| crystal | space group | theory | energy of formation [eV per atom] | experiment |
|---|---|---|---|---|
| Li2PtSe2 | Immm | r²SCAN+rVV10 | -0.84 | - |
| AgPaO3 | R-3c | DFT (r2SCAN) | -2.73 | - |
| CsLa(SO4)2 | P21/c | DFT (r2SCAN) | -2.30 | - |
| Zr6FeAl2 | P-62m | DFT-PBEsol | -0.32 | - |
| Sc4B3C | Cmcm | DFT (r2SCAN) | -0.65 | - |
| Li4Ba3SrF12 | Im-3m | DFT (r2SCAN) | -3.78 | - |
| CaBeGe | P4/nmm | DFT (r2SCAN) | -0.45 | - |
| elpasolite K2LiAlF6 | - | DFT (r2SCAN) | -3.49 | - |
| CaHf2S4 | C2/m | DFT (r2SCAN) | -1.92 | - |
| Pd7Ga3 | C2/m | DFT (r2SCAN) | -0.59 | - |
| La2CdH2 | I4/mmm | rev-vdW-DF2 | -0.53 | - |
| CaSiH | Cmcm | DFT (r2SCAN) | -0.48 | - |
| YTh2 | I4/mmm | DFT (r2SCAN) | 0.05 | - |
| CuAlAsI | Pmm2 | hybrid DFT (HSE06) | -0.28 | - |
| Yb2Ge | Fm-3m | DFT (r2SCAN) | -0.68 | - |
| Mg2Ru2Sn | I4/mmm | DFT (r2SCAN) | -0.09 | - |
| BaAu2O4 | I41/a | r²SCAN+rVV10 | -1.26 | - |
| Li5NCl2 | R-3m | DFT (r2SCAN) | -1.27 | - |
| TaOF3 | Cmcm | hybrid DFT (HSE06) | -3.26 | - |
| AlSb | F-43m | DFT (r2SCAN) | -0.27 | formation enthalpy -50.2 kJ/mol, or -0.26 eV/atom (cubic, 298 K) |
| Li14P2O3N6 | P-3 | r²SCAN+rVV10 | -1.31 | - |
| TlOH | P21 | r²SCAN+rVV10 | -0.89 | TlOH (phase not stated): formation enthalpy -57.44 kcal/mol (298 K) |
| SrSn2 | P63/mmc | DFT (r2SCAN) | -0.51 | - |
| CsHoZnTe3 | Cmcm | DFT (r2SCAN) | -1.31 | - |